* clean monoclinic ZrO₂(1̄11) surface, reaction Zr(HCOO)3* + HCOOH(g) → Zr(HCOO)4* + H* (on O) at a top Zr atom (originally bonded to 6 O), simulation cell with a 1.33 nm² cross-section parallel to the surface: ωB97M-V//r²SCAN+rVV10 (remark: not checked against measurements; a state may be metastable) reaction energy of ligand uptake -1.10 eV
* F-terminated m-ZrO₂(1̄11) (18.0 F nm⁻²), reaction Zr* + TMEDA(g) → Zr(TMEDA)* (TMEDA = tetramethylethylenediamine) at a top Zr atom (originally bonded to already come out onto the surface, 6.4 Å from its site, and has 6 F), surface: rebuilt, cell area: 1.33 nm²: rev-vdW-DF2//r²SCAN+rVV10 (remark: not checked against measurements; the surface has many rebuilt forms, and lower ones may exist; the surface is metastable, as it has a lower form) reaction energy of ligand uptake -2.17 eV
* AlF₃ in amorphous form, reaction AlBr* + F* + HBr(g) → AlBr2* + HF(g) at a top Al atom (originally bonded to 5 F), simulation cell with a 1.39 nm² cross-section parallel to the surface: rev-vdW-DF2//r²SCAN+rVV10 (remark: not checked against measurements; one site of one small amorphous model) reaction energy of ligand uptake 0.48 eV
* fluorinated ZnO(101̄0) in the wurtzite structure, 11.9×10¹⁴ F/cm², reaction Zn* + F* + HCl(g) → ZnCl* + HF(g) at a top Zn atom (originally bonded to 4 F and 1 O), simulation cell with a 1.34 nm² cross-section parallel to the surface: RPBE//r²SCAN+rVV10 (remark: not checked against measurements; the surface is metastable, as it has a lower form) reaction energy of ligand uptake -0.37 eV
* InF₃ (011̄2), reaction In(C2H5)* + F* + Zn(C2H5)2(g) → In(C2H5)2* + ZnF(C2H5)(g) at a top In atom (originally bonded to 6 F), simulation cell with a 1.17 nm² cross-section parallel to the surface: rev-vdW-DF2//r²SCAN+rVV10 (remark: not checked against measurements; a state may be metastable) reaction energy of ligand uptake 0.60 eV
* HfF₄ in amorphous form, reaction HfCl2* + F* + HCl(g) → HfCl3* + HF(g) at a top Hf atom (originally bonded to 6 F), simulation cell with a 1.39 nm² cross-section parallel to the surface: HSE06-D3(BJ)//r²SCAN+rVV10 (remark: not checked against measurements; a state may be metastable; one site of one small amorphous model) reaction energy of ligand uptake 0.31 eV
* fluorinated (111) surface of cubic bixbyite In₂O₃, 3.4 F atoms/nm², reaction In(CH3)2* + F* + CH4(g) → In(CH3)3* + HF(g) at a top In atom (originally bonded to 3 O and 3 F), simulation cell with a 1.78 nm² cross-section parallel to the surface: rev-vdW-DF2//r²SCAN+rVV10 (remark: not checked against measurements; a state may be metastable) reaction energy of ligand uptake 2.10 eV
* β-ZrF₄(100) surface, reaction Zr(OCH3)* + F* + Si(CH3)3(OCH3)(g) → Zr(OCH3)2* + SiF(CH3)3(g) at a top Zr atom (originally bonded to 6 F), simulation cell with a 1.54 nm² cross-section parallel to the surface: rev-vdW-DF2//r²SCAN+rVV10 (remark: not checked against measurements; a state may be metastable) reaction energy of ligand uptake -0.24 eV